First-principles data

Crystal  Symmetry  System  Functional  Remark  Result
C  Fd-3m  Pd on C's site, charge -1, spin 3/2, about Td symmetry, nucleus: C with 3 C at 1.49 Å and 1 Pd at 1.87 Å, 1.87 Å from the atom with the most spin, mean of 4 alike  r2SCAN on HSE06 geometries  in a test radical the isotropic part was over 25% off the all-electron value  carbon-13 contact hyperfine coupling 18.9 MHz; ¹³C anisotropic hyperfine parameter b (A∥ = a + 2b) 13.8 MHz
4H-silicon carbide  -  substitutional vanadium on the Si site complexed with substitutional S on the C site, 4H polytype, charge +1, spin 1, on the quasi-cubic site of C and the quasi-cubic site of Si, about C3v symmetry, nucleus: C with 4 Si at 1.87 to 1.89 Å, 4.05 Å from the atom with the most spin, mean of 6 alike  DFT-HSE06  -  carbon-13 contact hyperfine coupling 2.89 MHz; ¹³C anisotropic hyperfine parameter b (A∥ = a + 2b) 0.49 MHz; Voronoi spin population of the atom 0.006 electrons; local s-channel spin population (PAW-sphere projection) 0.001 electrons; p-projected spin magnetization within the atom's PAW sphere 0.003 electrons
monoclinic HfO2  P21/c  C on O's site next to Y on Hf's site, charge +2, spin 1/2, on the O site with 3 Hf at a mean 2.08 Å, about C1 symmetry, nucleus: C with 2 O at 1.37 to 1.41 Å, 2 Hf at 2.30 to 2.52 Å and 1 Y at 2.66 Å, part of the defect and with the most spin  PBEsol on HSE06 geometries  -  carbon-13 contact hyperfine coupling 62.2 MHz; ¹³C anisotropic hyperfine parameter b (A∥ = a + 2b) 52.0 MHz; Voronoi spin population of the atom 0.488 electrons
wurtzite aluminum nitride  P6_3mc  substitutional S on the N site complexed with substitutional C on the N site, charge +1, spin 1/2, about Cs symmetry, nucleus: C with 4 Al at 1.94 to 2.03 Å, part of the defect and with the most spin  r2SCAN on HSE06 geometries  in a test radical the isotropic part was over 25% off the all-electron value  carbon-13 contact hyperfine coupling 74.2 MHz; ¹³C anisotropic hyperfine parameter b (A∥ = a + 2b) 57.9 MHz
corundum (alumina)  -  substitutional C on the O site complexed with substitutional C on the O site, charge +1, spin 1/2, about C1 symmetry, nucleus: C with 1 C at 1.32 Å and 3 Al at 2.04 to 2.10 Å, part of the defect, 1.32 Å from the atom with the most spin  DFT-HSE06  -  carbon-13 contact hyperfine coupling -6.91 MHz; ¹³C anisotropic hyperfine parameter b (A∥ = a + 2b) 30.3 MHz; Voronoi spin population of the atom 0.281 electrons; local s-channel spin population (PAW-sphere projection) 0.004 electrons; p-projected spin magnetization within the atom's PAW sphere 0.139 electrons